Computed values

- amorphous In-Ga-Zn oxide (In:Ga:Zn = 10:1:1), H atom (neighbours In at 1.89 Å (which has 4 O), In at 2.13 Å (5 O); nearest O at 2.48 and 2.48 Å) at an O vacancy holding one H (charge -1; as H on metal; the missing O was bonded to 3 In and 1 Ga; nearest metals In at 1.8 Å, Ga at 1.9 Å, In at 2.4 Å, In at 2.8 Å and In at 3.4 Å): HSE06 on r2SCAN geometries (remark: such values missed their lab check, which had only other elements; a learned potential made the glass; it may ionize in a larger cell; metals trap two of the electrons, and in HSE06 such forms are almost never as stable as charge +1) ²H quadrupole coupling constant C_Q 0.035 MHz, asymmetry ηQ of the quadrupole coupling tensor 0.57
- amorphous indium gallium oxide with an atomic In:Ga ratio of 2:1, H atom (of a hydroxyl; nearest O at 1.006 and 1.50 Å; its O has In at 2.15 Å (which has 5 O), In at 2.18 Å (7 O), In at 2.32 Å (5 O)) at interstitial H (charge -1; as a hydroxyl; nearest metals Ga at 2.4 Å, In at 2.5 Å, In at 2.7 Å, In at 2.7 Å and In at 2.8 Å): DFT (r2SCAN) (remark: such values missed their lab check, which had only other elements; a learned potential made the glass; metals trap two of the electrons, and in HSE06 such forms are almost never as stable as charge +1) ²H quadrupole coupling constant C_Q 0.168 MHz, asymmetry ηQ of the quadrupole coupling tensor 0.02
- amorphous mixed oxide of indium, gallium and zinc in the atomic proportions 1:4:1, H atom (neighbours Ga at 1.71 Å (which has 3 O), In at 1.87 Å (5 O); nearest O at 2.66 and 2.68 Å) at an O vacancy holding one H (charge +1; as H on metal; the missing O was bonded to 1 In, 1 Ga and 1 Zn; nearest metals Ga at 1.9 Å, In at 2.1 Å, Zn at 2.2 Å, Ga at 3.5 Å and Zn at 3.6 Å): DFT (r2SCAN) (remark: such values missed their lab check, which had only other elements; a learned potential made the glass) ²H quadrupole coupling constant C_Q 0.075 MHz, asymmetry ηQ of the quadrupole coupling tensor 0.15
- amorphous gallium zinc oxide with an atomic Ga:Zn ratio of 5:1, H atom (of a hydroxyl; nearest O at 1.007 and 1.55 Å; its O has Ga at 1.86 Å (which has 4 O), Ga at 2.04 Å (5 O)) at interstitial H (charge +1; as a hydroxyl; nearest metals Ga at 2.3 Å, Ga at 2.5 Å, Zn at 2.6 Å, Ga at 2.6 Å and Zn at 3.1 Å): HSE06 on r2SCAN geometries (remark: such values missed their lab check, which had only other elements; a learned potential made the glass) ²H quadrupole coupling constant C_Q 0.170 MHz, asymmetry ηQ of the quadrupole coupling tensor 0.10
- amorphous In-Ga-Zn oxide (In:Ga:Zn = 5:1:6), H atom (neighbours Zn at 1.61 Å (which has 3 O), Zn at 1.76 Å (3 O); nearest O at 2.71 and 2.79 Å) at an O vacancy holding two H (charge 0; as two H on metals; the missing O was bonded to 1 In and 2 Zn; nearest metals Zn at 1.9 Å, In at 2.1 Å, Zn at 2.1 Å, Zn at 2.8 Å and Zn at 3.0 Å): LAK on r2SCAN geometries (remark: such values missed their lab check, which had only other elements; a learned potential made the glass; includes a lasting rearrangement of the glass) ²H quadrupole coupling constant C_Q 0.086 MHz, asymmetry ηQ of the quadrupole coupling tensor 0.09
- amorphous Ga2O3, H atom (of a hydroxyl; nearest O at 0.976 and 2.21 Å; its O has Ga at 1.88 Å (which has 4 O), Ga at 1.92 Å (4 O)) at an O vacancy holding two H (charge +2; as one H on metal and a hydroxyl; the missing O was bonded to 3 Ga; nearest metals Ga at 1.8 Å, Ga at 1.9 Å, Ga at 2.3 Å, Ga at 3.0 Å and Ga at 3.7 Å): HSE06 on r2SCAN geometries (remark: such values missed their lab check, which had only other elements; a learned potential made the glass) ²H quadrupole coupling constant C_Q 0.263 MHz, asymmetry ηQ of the quadrupole coupling tensor 0.09
- amorphous mixed oxide of indium, gallium and zinc in the atomic proportions 3:1:1, H atom (neighbours Ga at 1.54 Å (which has 3 O); nearest O at 2.37 and 2.38 Å) at an O vacancy with one H 3.4 Å away (charge -1; as H on metal; the missing O was bonded to 2 In, 1 Ga and 1 Zn; the metals nearest to the vacant site are In at 1.9 Å, In at 1.9 Å, In at 2.5 Å, Zn at 2.5 Å and Ga at 3.3 Å): DFT (r2SCAN) (remark: such values missed their lab check, which had only other elements; a learned potential made the glass; metals trap two of the electrons, and in HSE06 such forms are almost never as stable as charge +1) ²H quadrupole coupling constant C_Q 0.080 MHz, asymmetry ηQ of the quadrupole coupling tensor 0.10
- amorphous mixed oxide of indium, gallium and zinc in the atomic proportions 2:1:1, H atom (neighbours In at 1.77 Å (which has 5 O); nearest O at 2.47 and 2.50 Å) at an O vacancy with one H 2.6 Å away (charge -1; as H on metal; the missing O was bonded to 3 In; the metals nearest to the vacant site are In at 1.7 Å, In at 1.8 Å, In at 2.3 Å, In at 3.1 Å and Ga at 3.4 Å): DFT (r2SCAN) (remark: such values missed their lab check, which had only other elements; a learned potential made the glass; it may ionize in a larger cell; metals trap two of the electrons, and in HSE06 such forms are almost never as stable as charge +1) ²H quadrupole coupling constant C_Q 0.050 MHz, asymmetry ηQ of the quadrupole coupling tensor 0.16
- amorphous In-Ga-Zn oxide (In:Ga:Zn = 1:3:2), H atom (of a hydroxyl; nearest O at 0.997 and 1.61 Å; its O has Ga at 2.02 Å (which has 3 O), Zn at 2.03 Å (5 O), Ga at 2.12 Å (5 O)) at interstitial H (charge -1; as a hydroxyl; nearest metals Ga at 2.5 Å, Zn at 2.5 Å, Zn at 2.6 Å, Ga at 2.7 Å and In at 2.9 Å): LAK on r2SCAN geometries (remark: such values missed their lab check, which had only other elements; a learned potential made the glass; metals trap two of the electrons, and in HSE06 such forms are almost never as stable as charge +1; includes a lasting rearrangement of the glass) ²H quadrupole coupling constant C_Q 0.193 MHz, asymmetry ηQ of the quadrupole coupling tensor 0.02
- amorphous indium zinc oxide with an atomic In:Zn ratio of 1:2, H atom (of a hydroxyl; nearest O at 0.974 and 2.08 Å; its O has Zn at 2.07 Å (which has 4 O), In at 2.17 Å (5 O), Zn at 2.21 Å (4 O)) at an O vacancy holding two H (charge +2; as one H on metal and a hydroxyl; the missing O was bonded to 2 In and 2 Zn; nearest metals In at 2.1 Å, Zn at 2.1 Å, Zn at 2.4 Å, In at 2.8 Å and Zn at 3.0 Å): LAK on r2SCAN geometries (remark: such values missed their lab check, which had only other elements; a learned potential made the glass) ²H quadrupole coupling constant C_Q 0.269 MHz, asymmetry ηQ of the quadrupole coupling tensor 0.03
- amorphous In-Ga oxide (In:Ga = 1:5), H atom (of a hydroxyl; nearest O at 0.998 and 1.68 Å; its O has Ga at 1.99 Å (which has 5 O), Ga at 1.99 Å (4 O), Ga at 2.03 Å (5 O)) at an O vacancy with two H 4.2 and 7.2 Å away (charge +2; as one H on metal and a hydroxyl; the missing O was bonded to 3 Ga; the metals nearest to the vacant site are Ga at 1.9 Å, Ga at 2.2 Å, Ga at 2.3 Å, Ga at 3.0 Å and Ga at 3.0 Å): DFT (r2SCAN) (remark: such values missed their lab check, which had only other elements; a learned potential made the glass) ²H quadrupole coupling constant C_Q 0.190 MHz, asymmetry ηQ of the quadrupole coupling tensor 0.14